Calculated properties

Formula & Case & Functional & Remark & Removal energy at the easiest site found, with any ligands taken from the surface [eV] \\
\hline
5.9 HF nm⁻² on initially bare Si(111) with the (2×2) adatom–rest-atom reconstruction & removal of one surface atom as SiF2(g), 1.53 nm² surface cell & HSE06//r²SCAN+rVV10 & not checked against measurements; a rebuilt layer, which a real surface needn't reach; an upper bound & 2.02 \\
initially bare monoclinic WO3(001), after adsorbing 5.5 HF per nm² & removal of one surface atom as H2O(g), 1.08 nm² cell & r²SCAN+rVV10 & not checked against measurements; an upper bound & 1.16 \\
Cl/4H-SiC(11$\bar{2}$0) at 14.9 Cl per nm², starting from the bare surface & removal of one surface atom as CCl4(g), 1.07 nm² surface cell & rev-vdW-DF2//r²SCAN+rVV10 & not checked against measurements; a rebuilt layer, which a real surface needn't reach; an upper bound & 6.30 \\
hydroxylated α-Al2O3(1-102), with 4.1 terminal OH and 4.1 bridging OH per nm², after adsorbing 3.3 HF per nm² & removal of one surface atom as AlF3(g), 1.22 nm² cell & rev-vdW-DF2//r²SCAN+rVV10 & not checked against measurements; an upper bound; the starting surface has a lower form & 6.07 \\
initially bare Al(100), after adsorbing 9.4 I per nm² & removal of one surface atom as AlI2(g), 1.27 nm² cell & rev-vdW-DF2//r²SCAN+rVV10 & not checked against measurements; a rebuilt layer, which a real surface needn't reach; an upper bound & 2.27 \\
W(110)-(2×1)-O (0.5 ML, threefold hollow sites) after adsorption of 14.2 Cl atoms/nm² & removal of one surface atom as WO2Cl2(g), 1.13 nm² surface cell & rev-vdW-DF2//r²SCAN+rVV10 & not checked against measurements; a rebuilt layer, which a real surface needn't reach; an upper bound & 1.26 \\
HCl/GaAs(110) (2.2 molecules nm⁻² adsorbed on the clean surface) & removal of one surface atom as GaCl3(g), 1.35 nm² surface cell & rev-vdW-DF2//r²SCAN+rVV10 & not checked against measurements; an upper bound & 2.84 \\
SrO-terminated tetragonal SrTiO$_3$(001), hydroxylated and reconstructed, with bridging OH (two Sr each) and lattice OH, plus 6.6 adsorbed HCl per nm² & removal of one surface atom as SrCl2(g), 1.21 nm² surface cell & r²SCAN+rVV10 & not checked against measurements; a rebuilt layer, which a real surface needn't reach; an upper bound & 3.87 \\